First-principles data

lithium rhodium sulfide LiRhS<sub>2</sub> in P-3m1, trigonal by HSE -> calculated band gap 1.95 eV
HfAg3 in P4/nmm by r2SCAN+D4 -> net moment 0.00 μB/atom
titanium nickel carbide Ti<sub>4</sub>NiC<sub>2</sub> in Cmcm, orthorhombic by r2SCAN, for the best-conducting or the mean polarisation (remark: above a zero of ε1 at 1.88 eV that is too damped to count) -> energy of the lowest plasmon for the best-conducting or the mean polarisation 18.32 eV
calcium lanthanum indium nitride Ca<sub>2</sub>La<sub>2</sub>In<sub>2</sub>N in I4<sub>1</sub>/amd, tetragonal by HSE -> volume 26.4 Å³/atom
scandium cobalt silicide ScCoSi in Pnma, orthorhombic by r²SCAN -> density 5.04 g/cm³, energy above competing phases -58 meV/atom, cohesive energy 5.26 eV/atom, states at Fermi level 0.33 per eV per atom
sodium copper arsenide NaCu<sub>4</sub>As<sub>2</sub> in R-3m, rhombohedral by r2SCAN+rVV10 -> volume 15.9 Å³/atom
barium lanthanum platinum oxide BaLa<sub>2</sub>PtO<sub>5</sub> in P4/mbm, tetragonal by Boltzmann equation in r2SCAN -> share of the lattice thermal conductivity that is tunnelling between modes at 300 K by the Boltzmann equation in r2SCAN 17.19 %, ratio of the best direction's lattice thermal conductivity to the worst's at 300 K by the Boltzmann equation in r2SCAN 1.12, lattice thermal conductivity in its worst direction at 300 K by the Boltzmann equation in r2SCAN 2.46 W/(m K), mean width of the phonons, as a share of their frequency, in r2SCAN at 300 K 3.1 %, mean lattice thermal conductivity at 300 K by the Boltzmann equation in r2SCAN 2.56 W/(m K)
ordered WTe<sub>0.5</sub>S<sub>1.5</sub> in P3m1, trigonal by vdW-DF-cx -> density 8.50 g/cm³, energy above competing phases 61 meV/atom